ScMn (P4/mmm) by r2SCAN (remark: the magnetic order is undecided) => net moment 0.00 μB per atom
trigonal BiIrCo₂ (P3̄) by r2SCAN+rVV10 (remark: the magnetic order is undecided) => net moment 0.92 μB per atom
Fe5Ga3O12 (Cm) by r2SCAN+U => energy of formation -1.85 eV per atom
monoclinic VTi₂Mg₃N₆ (C2/m) by r2SCAN => net moment 0.00 μB per atom
monoclinic W₂ZrO₇ (Pc) by r2SCAN+rVV10 => energy of formation -2.68 eV per atom
monoclinic Ti₂PtO₆ (P2₁/c) by r2SCAN => density 6.84 g/cm³, energy above competing phases 7 meV/atom, cohesive energy 5.98 eV/atom
monoclinic Ru₃MnCr₂Ba₃H₁₈ (Cc) by r2SCAN => volume 11.4 Å³ per atom
Sc2Ge5 (Cmmm) by r2SCAN => volume 20.7 Å³ per atom
orthorhombic Co₂Nb₂BaAs₄ (Pmna) by PET-OMat, harmonic, on a structure that the potential relaxed and DFT didn't => lowest optical phonon at Γ (negative if imaginary) by a learned potential 36 cm⁻¹, highest phonon at Γ without the LO shift by a learned potential 285 cm⁻¹, lowest phonon among the waves that double the cell (negative if imaginary) by a learned potential 23 cm⁻¹, most imaginary phonon (negative, or 0 if there is none) by a learned potential 0 cm⁻¹, top of the phonon spectrum by a learned potential 285 cm⁻¹, mean phonon frequency by a learned potential 158 cm⁻¹
trigonal Ga₃P₄ (P3) by r2SCAN+rVV10 => volume 19.8 Å³ per atom
Sc2Ir5BeB2 (P4/mbm) by r2SCAN => shear modulus 134 GPa, Young's modulus 341 GPa
trigonal Be₂Cu₂O₅ (P3̄m1) by r2SCAN => largest atomic moment 0.81 μB, magnetisation 0.00 T, size of the spin polarisation at Fermi level 0.00 %, lead of parallel spins over the best other order -94 meV per magnetic atom